First-principles data

At the PBEsol on HSE06 geometries level, the N–O complex (N$_{\mathrm{As}}$–O$_{\mathrm{As}}$) in GaAs (charge 0, spin 1/2, about Cs symmetry, nucleus: As with 4 Ga at 2.44 to 2.55 Å, 2.55 Å from the atom with the most spin, mean of 2 alike) (remark: this charge is never the stable one) shows a quadrupole coupling eQVzz/h of ⁷⁵As of 31.1 MHz and a net spin on the atom (in its Voronoi cell) of 0.067 electrons.